According to r2SCAN, Mo2Cu3Ga8 (I-43d) has a charge-current spin polarization Pj (majority spin positive) of 0.0 %, a minimum plasma energy ħω_p over all directions of 2.46 eV, a highest Drude plasma frequency along any direction of 2.46 eV, a ρ0λ of 32.5 10⁻¹⁶ Ω m², a best-axis ρλ product of 32.5 10⁻¹⁶ Ω m² and a ρλ along the worst axis of 32.5 10⁻¹⁶ Ω m².